Calculated properties

## Sc-Zr-Ru-Co compound ScZrRuCo in P4mm, no. 99
HSE results
B$_0$: 157 GPa

## Nb2TaMo3 in P2/m
SevenNet-0 (machine-learned potential) results
B$_0$: 225 GPa

## ordered Mg$_{0.25}$Cd$_{0.25}$Zn$_{0.5}$ in I4/mmm, no. 139
GGA-PBEsol results
B$_0$: 62 GPa

## indium hafnium nitride (In$_2$HfN$_2$) in R$\bar{3}$m, no. 166
HSE06+D3(BJ) results
B$_0$: 65 GPa

## SrCa2LaRh in P4/mmm
PET-OMat-S (machine-learned potential) results
B$_0$: 28 GPa

## Ti-Ni-In-Ga compound Ti$_3$Ni$_3$In$_2$Ga in Amm2, no. 38
GGA-PBEsol results
B$_0$: 143 GPa

## Lu-Co-Au compound LuCo$_4$Au in F$\bar{4}$3m, no. 216
MACE-MPA-0 (machine-learned potential) results
B$_0$: 138 GPa

## Mg4Ta2O9 in P63/m
SevenNet-l3i5 (machine-learned potential) results
B$_0$: 120 GPa

## Nb2Ta4Mo3 in P-3m1
PET-OMAD-S (machine-learned potential) results
B$_0$: 194 GPa

## SrCaAu2 in Amm2
PET-OMat-S (machine-learned potential) results
B$_0$: 41 GPa

## Sn$_4$PbSeTe$_4$ in Cm, no. 8
GGA-PBEsol results
B$_0$: 46 GPa

## BaO in P63/m
GGA-PBEsol results
B$_0$: 38 GPa
experimental value: BaO (Fm-3m): bulk modulus 74.06 GPa (298 K, isothermal)

## ordered Na$_{1.5}$Li$_{0.5}$Se in P$\bar{4}$m2, no. 115
GGA-PBEsol results
B$_0$: 27 GPa

## Ca-Zr-Cu compound CaZrCu$_2$ in P4/mmm, no. 123
GGA-PBEsol results
B$_0$: 71 GPa

## ordered PdGe$_{0.5}$Si$_{0.5}$ in Fm$\bar{3}$m, no. 225
MACE-MPA-0 (machine-learned potential) results
B$_0$: 127 GPa

## yttrium scandium indium nitride (YSc$_2$InN$_4$) in P$\bar{4}$2m, no. 111
PET-MAD-S 1.6 (machine-learned potential) results
B$_0$: 129 GPa